1. surface reaction SiF$_{2}$I_ads → SiF$_{2}$_ads + I_ads on tetragonal MoSi$_{2}$(110) terminated by both Mo and Si atoms: optB88-vdW//rev-vdW-DF2 (remark: the same calculation in rev-vdW-DF2 missed its lab check; no saddle, and the path may rise further; the top lies below the separated reactants or products) energy of the proposed path's top above the adsorbed reactant 0.03 eV
2. reaction Al(CH3CH(CH2)CH3)(MeCp)* → Al(CH3CH(CH2)CH3)* + (MeCp)* on Al-terminated D023-ZrAl3(110): r2SCAN+rVV10//rev-vdW-DF2 (remark: the same calculation in rev-vdW-DF2 missed its lab check; no saddle, as the path falls straight to the products; the top lies below the separated reactants or products) energy of the proposed path's top above the adsorbed reactant -0.10 eV
3. MoBr$_{4}$_ads → MoBr$_{3}$_ads + Br_ads on silicon-terminated Mo$_{5}$Si$_{3}$(110): r2SCAN+rVV10//rev-vdW-DF2 (remark: the same calculation in rev-vdW-DF2 missed its lab check; it probably has a faster way to split; no saddle was found on the path) energy of the proposed path's top above the adsorbed reactant 0.28 eV, energy of the proposed path's top relative to the gas-phase reactant -2.76 eV
4. Al(CH$_{3}$)$_{3}$* → Al(CH$_{3}$)$_{2}$* + CH$_{3}$* on N(CH$_{3}$)$_{2}$-precovered Mo(110) (4.5 N(CH$_{3}$)$_{2}$/nm²), surface cell area 1.12 nm²: RPBE//rev-vdW-DF2 (remark: the layer rearranges into a higher form than its reference, and a lower one may exist; the barrier may be far too high, as the top wasn't joined to the reactant; no saddle, as the path falls straight to the products; the reactant is unbound in this method, so this means little) energy of the proposed path's top above the adsorbed reactant 3.03 eV
5. reaction Ru(acac)2(CO)2* → Ru(acac)2(CO)* + CO* on Ru(10-15) precovered with 5.9 NH per nm², 1.69 nm² cell, acac: acetylacetonate: RPBE//rev-vdW-DF2 (remark: the layer rearranges into a higher form than its reference, and a lower one may exist; the search may have missed a lower arrangement of the layer; the barrier may be far too high, as the top wasn't joined to the reactant; no saddle, as the path falls straight to the products; the reactant is unbound in this method, so this means little) energy of the proposed path's top above the adsorbed reactant 0.89 eV
6. TaCl$_{5}$* → TaCl$_{4}$* + Cl* over Si-terminated TaSi$_{2}$(10$\bar{1}$2) in the presence of 6.5 CH$_{3}$ per nm², surface cell area 1.53 nm²: rev-vdW-DF2 (remark: this method missed its lab check on clean surfaces' barriers; the surface itself rearranges; the layer rearranges into a higher form than its reference, and a lower one may exist; getting through the layer probably has a higher barrier; no saddle, and the path may rise further) energy of the proposed path's top above the adsorbed reactant 0.66 eV, energy of the proposed path's top relative to the gas-phase reactant 0.05 eV
7. reaction Al(Me-amd)I2* → Al(Me-amd)I* + I* on Al-terminated NiAl(100), Me-amd: N,N'-dimethylacetamidinate: RPBE//rev-vdW-DF2 (remark: a bond is so stretched that an adsorbate may be little more than its pieces; close to its periodic image, so may depend on the cell's size; no saddle was found on the path) energy of the proposed path's top above the adsorbed reactant 0.16 eV
8. surface reaction HCO_ads → CO_ads + H_ads on HfN(100), Hf/N termination: rev-vdW-DF2 (remark: this method missed its lab check; no saddle was found on the path) energy of the proposed path's top above the adsorbed reactant 0.78 eV
9. elementary step Co(CO)$_{3}$* + * → Co(CO)$_{2}$* + CO* on Si-terminated CoSi$_{2}$(111): RPBE//rev-vdW-DF2 (remark: the barrier may be far too high, as the top wasn't joined to the reactant; no saddle, as the path falls straight to the products) energy of the proposed path's top above the adsorbed reactant 0.52 eV
10. surface reaction SiHI_ads → SiH_ads + I_ads on Ti$_{5}$Si$_{3}$(0001), Si/Ti termination: rev-vdW-DF2 (remark: this method missed its lab check; the program warned about an electronic state; the barrier may be far too high, as the top wasn't joined to the reactant; no saddle, as the path falls straight to the products) energy of the proposed path's top above the adsorbed reactant 0.82 eV
11. reaction Al(CH3)2Cl* → Al(CH3)Cl* + CH3* on Al-terminated γ-TiAl(110) precovered with 3.7 CH3CH(CH3)O per nm², surface cell area 1.37 nm²: RPBE//rev-vdW-DF2 (remark: an adsorbed state may be short-lived; the layer rearranges into a higher form than its reference, and a lower one may exist; the search may have missed a lower arrangement of the layer; no saddle, as the path falls straight to the products; the reactant is unbound in this method, so this means little) energy of the proposed path's top above the adsorbed reactant 1.29 eV
12. the reaction Si3H8* → SiH3SiHSiH3* + H* on Ni/Si-terminated NiSi(111) precovered with 0.6 iPr-dad per nm², 1.54 nm² cell, iPr-dad: 1,4-diisopropyl-1,4-diazabutadiene: rev-vdW-DF2 (remark: this method missed its lab check on clean surfaces' barriers; an adsorbed state may be short-lived; getting through the layer probably has a higher barrier; no saddle, as the path falls straight to the products; the top lies below the separated reactants or products) energy of the proposed path's top above the adsorbed reactant -0.05 eV
13. the reaction MoO(HCl)(NH)* → MoO(NH)* + HCl* on Mo/N-terminated β-Mo2N(001): optB88-vdW//rev-vdW-DF2 (remark: the same calculation in rev-vdW-DF2 missed its lab check; the program warned about an electronic state; no saddle was found on the path) energy of the proposed path's top above the adsorbed reactant 0.34 eV
14. dissociation of adsorbed Al(CH$_{3}$)$_{2}$ into adsorbed Al(CH$_{3}$) and CH$_{3}$ on mixed Al/Co-terminated CoAl(110) precovered with 14.3 aluminum atoms per nm², surface cell area 0.91 nm²: optB88-vdW//rev-vdW-DF2 (remark: the same calculation in rev-vdW-DF2 missed its lab check on clean surfaces' barriers; an adsorbed state may be short-lived; no saddle, as the path falls straight to the products) energy of the proposed path's top above the adsorbed reactant 0.02 eV
15. O$_{3}$* → O$_{2}$* + O* on Rh(211) precovered with 7.5 O/nm², surface cell area 1.07 nm²: rev-vdW-DF2 (remark: this method missed its lab check on clean surfaces' barriers; a stray imaginary mode, so a lower structure may lie near; an adsorbed state may be short-lived; it may split as it lands; the layer rearranges into a higher form than its reference, and a lower one may exist; no saddle, as the path falls straight to the products; the top lies below the separated reactants or products) energy of the proposed path's top above the adsorbed reactant -0.03 eV
16. Zn(C$_{2}$H$_{5}$)$_{2}$Cl* dissociation to Zn(C$_{2}$H$_{5}$)$_{2}$* + Cl* at the (110) surface of tungsten: RPBE//rev-vdW-DF2 (remark: a bond is so stretched that an adsorbate may be little more than its pieces; no saddle, as the path falls straight to the products; the top lies below the separated reactants or products) energy of the proposed path's top above the adsorbed reactant -0.05 eV
17. the reaction Al(C2H5)3Cl* → Al(C2H5)3* + Cl* on Al-terminated Ni2Al3(10-11): r2SCAN+rVV10//rev-vdW-DF2 (remark: the same calculation in rev-vdW-DF2 missed its lab check; no saddle, and the path may rise further; a reactant or product has no intact minimum) energy of the proposed path's top above the adsorbed reactant 0.67 eV
18. elementary step Ta(NH$_{2}$)I$_{5}$* → Ta(NH$_{2}$)I$_{4}$* + I* on the N-terminated (10$\bar{1}$1) surface of ε-phase TaN: RPBE//rev-vdW-DF2 (remark: no saddle, as the path falls straight to the products) energy of the proposed path's top above the adsorbed reactant 0.00 eV
19. dissociation of adsorbed cyclo[C(CH$_{3}$)(NCH$_{3}$)N(CH$_{3}$)SiH] into cyclo[C(CH$_{3}$)(NCH$_{3}$)N(CH$_{3}$)Si]* and H* on Co(0001): rev-vdW-DF2 (remark: this method missed its lab check; no saddle was found on the path) energy of the proposed path's top above the adsorbed reactant 0.00 eV